Computed values

Within r2SCAN with HSE06 band edges, Zr<sub>Y</sub> in yttrium indium oxide (Y<sub>3</sub>InO<sub>6</sub>) [R-3] is found to have a N<sub>unpaired</sub> (q = +1) of 0.00, a N<sub>unpaired</sub> (q = 0) of 1 and a N<sub>unpaired</sub> (q = -1) of 0.00.

Within r2SCAN+rVV10 with HSE06 band edges, Bi<sub>i</sub> in barium bismuth oxide (BaBi<sub>2</sub>O<sub>4</sub>) [C2/m] (remark: further charges may be stable) is found to have an ε(+3/+1) − E<sub>v</sub> of 2.18 eV and an E<sub>c</sub> − ε(+3/+1) of 1.54 eV.

Within r2SCAN with HSE06 band edges, Al on Te's site in YAlTeO6 [P-31c] (in the growth that favours it most) (remark: further charges may be stable) is found to have a midgap formation energy of 3.65 eV.

A (001)-oriented surface of scandium zirconium oxide (Sc<sub>4</sub>ZrO) [C2/c] (a half layer of Zr termination above Sc) was studied in r2SCAN, where its specific surface energy equals 1.51 J m-2.